Simulation summary

Crystal  Symmetry  Method  Result
Mg6PtAg3  P21/m, No. 11  r2SCAN  number of 5d electrons per platinum atom in filled states 9.5; barycentre of the filled part of the Pt 5d band referenced to the Fermi energy -3.29 eV; number of 4d electrons per silver atom in filled states 9.9; barycentre of the filled part of the Ag 4d band referenced to the Fermi energy -5.40 eV
Mg6Au5  Immm  r2SCAN  formation energy from the elements -0.57 eV/atom